Simulation summary

crystal & space group & functional & occupation n_3p per P atom & phosphorus 3p band centre (filled states only, valence band top at zero) [eV] & occupation n_2p per O atom & oxygen 2p band centre (filled states only, valence band top at zero) [eV] \\
\hline
CK2LiMnO7P & P21/m, No. 11 & r2SCAN+U & 1.1 & -5.47 & 5.0 & -3.60 \\